Compound  Space group  System  Method  Remark  Result
CrP$_2$  -  (100) slab, thickness of about 7 Å, with substitution of the outermost Cr by W  MS0  -  density of states within about 0.2 eV of the Fermi level 0.510 states/eV per atom
VWCr$_2$  Fm-3m, No. 225  (110) surface, slab thickness = 8.3 Å  DFT (r2SCAN)  -  density of states within about 0.2 eV of the Fermi level 0.829 states/eV per atom
CeAgCd$_2$  Fm-3m, No. 225  (110) surface, slab thickness = 5.0 Å  r²SCAN+SOC  -  density of states within about 0.2 eV of the Fermi level 0.563 states/eV per atom; largest spin moment on one atom 1.017 μB; largest orbital moment on one atom, in size 0.230 μB
ZnSnSbBi  R3m, No. 160  (11-20) surface, slab thickness = 9.1 Å  DFT (r2SCAN)  -  density of states within about 0.2 eV of the Fermi level 0.091 states/eV per atom
HfPt2Cu  I4/mmm  (100) surface, 4.0 Å film  hybrid DFT (HSE06)  doubtful  density of states within about 0.2 eV of the Fermi level 0.535 states/eV per atom
Pd$_6$CuGa$_5$  P2/m, No. 10  (001) surface, slab thickness = 18.4 Å  hybrid DFT (HSE06)  -  density of states within about 0.2 eV of the Fermi level 0.284 states/eV per atom
Ti$_7$Ni$_3$  P6$_3$mc, No. 186  (10-10) surface, slab thickness = 13.5 Å  DFT (r2SCAN)  -  density of states within about 0.2 eV of the Fermi level 1.163 states/eV per atom
Ta$_2$RuN$_3$  P-62m, No. 189  -  DFT (r2SCAN)  -  density of states within about 0.2 eV of the Fermi level 0.362 states/eV per atom
TaCrAlC  P6$_3$mc, No. 186  -  AM05  -  density of states within about 0.2 eV of the Fermi level 0.562 states/eV per atom
Mn$_2$Ga$_2$Se$_5$  P-3m1, No. 164  -  DFT (LDA)  not the ground state  density of states within about 0.2 eV of the Fermi level 0.285 states/eV per atom; largest spin moment on one atom 4.073 μB
WPd$_4$  -  (001) slab, ~8 Å thick  rev-vdW-DF2  -  density of states within about 0.2 eV of the Fermi level 0.863 states/eV per atom
Ca$_2$Pd$_2$Cu  Immm, No. 71  (100) surface, slab thickness = 4.2 Å  hybrid DFT (HSE06)  doubtful  density of states within about 0.2 eV of the Fermi level 0.471 states/eV per atom
Rh$_2$In$_3$  P-3m1, No. 164  -  hybrid DFT (HSE06)  -  density of states within about 0.2 eV of the Fermi level 0.528 states/eV per atom
Hf$_2$Zn$_3$  -  (001) slab, ~8 Å thick  DFT-PBEsol  -  density of states within about 0.2 eV of the Fermi level 1.050 states/eV per atom
Zr$_6$GaBi$_2$  P-62m, No. 189  (10-10) surface, slab thickness = 6.6 Å  DFT (r2SCAN)  -  density of states within about 0.2 eV of the Fermi level 1.113 states/eV per atom
TiSTe  P2/m, No. 10  -  rVV10  -  density of states within about 0.2 eV of the Fermi level 0.364 states/eV per atom; shear modulus (Hill average) 19.90 GPa; Young's modulus (Hill average) 50.40 GPa; Poisson's ratio (Hill average) 0.266
ZrNb$_4$Mn$_5$  P4/mmm, No. 123  (110) surface, slab thickness = 8.6 Å  hybrid DFT (HSE06)  -  density of states within about 0.2 eV of the Fermi level 0.545 states/eV per atom; spin polarisation near the Fermi level -22.62 %; largest spin moment on one atom 3.513 μB
Hf$_2$Ge  I4/mcm, No. 140  -  SCAN  -  density of states within about 0.2 eV of the Fermi level 0.387 states/eV per atom
Ru$_2$CoAl$_2$  I4/mmm, No. 139  (001) surface, slab thickness = 21.1 Å  hybrid DFT (HSE06)  -  density of states within about 0.2 eV of the Fermi level 0.130 states/eV per atom; spin polarisation near the Fermi level 85.84 %; largest spin moment on one atom 2.454 μB
Ti$_2$NbMo$_3$  Amm2, No. 38  (010) surface, slab thickness = 4.4 Å  hybrid DFT (HSE06)  doubtful  density of states within about 0.2 eV of the Fermi level 0.953 states/eV per atom
Pt$_2$NiCu$_3$  C2/m, No. 12  (100) surface, slab thickness = 11.7 Å  hybrid DFT (HSE06)  doubtful: the average over energy may be far from the value at the Fermi level itself, and can even change the other way  density of states within about 0.2 eV of the Fermi level 0.381 states/eV per atom
MnIr$_2$Ni$_6$  P-1, No. 2  (100) surface, slab thickness = 8.6 Å  DFT (LDA)  not the ground state  density of states within about 0.2 eV of the Fermi level 1.952 states/eV per atom; spin polarisation near the Fermi level -13.82 %; largest spin moment on one atom 2.923 μB
2H-NbTe$_2$  P6$_3$/mmc, No. 194  2D sheet, N = 3 layers  r²SCAN+D3(BJ)  -  density of states within about 0.2 eV of the Fermi level 0.939 states/eV per atom
YNiZn$_3$  P2$_1$/m, No. 11  (010) surface, slab thickness = 6.0 Å  DFT (r2SCAN)  -  density of states within about 0.2 eV of the Fermi level 0.526 states/eV per atom
Ni$_2$Si  -  (100) slab, thickness of about 8 Å, with substitution of the outermost Ni by Pt  SCAN+rVV10  -  density of states within about 0.2 eV of the Fermi level 0.347 states/eV per atom
Rb$_3$As$_2$  C2/c, No. 15  (110) surface, slab thickness = 6.3 Å  hybrid DFT (HSE06)  -  density of states within about 0.2 eV of the Fermi level 0.501 states/eV per atom
Ti$_4$PtZn  -  (101) slab, ~9 Å thick  hybrid DFT (HSE06)  -  density of states within about 0.2 eV of the Fermi level 0.695 states/eV per atom
Sc$_6$ZnBi$_2$  P-62m, No. 189  (10-10) surface, slab thickness = 20.2 Å  r²SCAN+D3(BJ)-ATM+SOC  -  density of states within about 0.2 eV of the Fermi level 1.309 states/eV per atom
Ca$_5$Zn$_4$Ge  P4/mmm, No. 123  (110) surface, slab thickness = 10.1 Å  HSEsol  -  density of states within about 0.2 eV of the Fermi level 0.551 states/eV per atom
VRh  P2/m, No. 10  -  mBEEF  -  density of states within about 0.2 eV of the Fermi level 0.700 states/eV per atom
LaRuGe  P4/nmm, No. 129  (100) surface, slab thickness = 17.2 Å  DFT (LDA)  -  density of states within about 0.2 eV of the Fermi level 0.825 states/eV per atom
CaAuGa  C2/m, No. 12  (100) surface, slab thickness = 7.7 Å  hybrid DFT (HSE06)  -  density of states within about 0.2 eV of the Fermi level 0.493 states/eV per atom